Mo5 O16 Pa1 (P2) by r2SCAN+U -> Mo–O nearest-neighbor distance 1.69 angstrom, Pa–O nearest-neighbor distance 2.08 angstrom
RbNaOsF6 (P312) by r2SCAN -> Os–F nearest-neighbor distance 1.95 angstrom, Na–F nearest-neighbor distance 2.30 angstrom, Rb–F nearest-neighbor distance 2.81 angstrom
Bi1 Br1 O2 Pb1 (Cmcm) by r2SCAN -> Bi–O nearest-neighbor distance 2.23 angstrom, Pb–O nearest-neighbor distance 2.45 angstrom, Pb–Br nearest-neighbor distance 3.39 angstrom
As2 Nb1 Rh1 (Pnma) by r2SCAN -> Rh–As nearest-neighbor distance 2.44 angstrom, Nb–As nearest-neighbor distance 2.63 angstrom
Cu2 Pt3 Sr1 (P6/mmm) by r2SCAN -> Pt–Cu nearest-neighbor distance 2.58 angstrom, Sr–Cu nearest-neighbor distance 3.13 angstrom
C1 Co2 P1 Sc1 (Cmcm) by r2SCAN -> Co–C nearest-neighbor distance 1.75 angstrom, Co–P nearest-neighbor distance 2.21 angstrom, Sc–C nearest-neighbor distance 2.39 angstrom
Ba1 Ga4 La1 (Immm) by r2SCAN -> Ga–Ga nearest-neighbor distance 2.51 angstrom, La–Ga nearest-neighbor distance 3.38 angstrom, Ba–Ga nearest-neighbor distance 3.40 angstrom
As4 Au1 Ni1 (P21/c) by r2SCAN -> Ni–As nearest-neighbor distance 2.37 angstrom, Au–As nearest-neighbor distance 2.57 angstrom
Sr2EuReO6 (C2/m) by r2SCAN -> Re–O nearest-neighbor distance 1.94 angstrom, Eu–O nearest-neighbor distance 2.32 angstrom, Sr–O nearest-neighbor distance 2.53 angstrom
Al1 Ir2 Ta1 (P4/mmm) by r2SCAN -> Ir–Al nearest-neighbor distance 2.59 angstrom, Ir–Ta nearest-neighbor distance 2.80 angstrom
Sc4As3Se (Pm-3m) by r2SCAN -> Sc–As nearest-neighbor distance 2.73 angstrom, Sc–Se nearest-neighbor distance 2.73 angstrom
Br6 Ge1 K1 Np1 (P-31c) by r2SCAN+U -> Ge–Br nearest-neighbor distance 2.82 angstrom, Np–Br nearest-neighbor distance 2.91 angstrom, K–Br nearest-neighbor distance 3.31 angstrom